DFT results

According to DFT-HSE06, NaSi<sub>6</sub> (sodium silicide) (space group Cmcm) (relaxed using the r2SCAN functional, a the shortest axis and c the longest) has an average carrier speed at the Fermi level of 8.20 ×10⁵ m/s.

At the LAK level, the La-Sn compound LaSn<sub>2</sub> (space group Cmmm) (r²SCAN geometry, a < c < b setting) shows an average carrier speed at the Fermi level of 7.02 ×10⁵ m/s.